First-principles data

| Crystal | Case | Method | Shortest bond from adsorbate O to surface Si [Å] |
|---|---|---|---|
| atomic O adsorbed on Ru/Si-terminated CsCl-type RuSi(110) precovered with 12.3 Si per nm² | 0.97 nm² cell | rev-vdW-DF2 | 1.68 |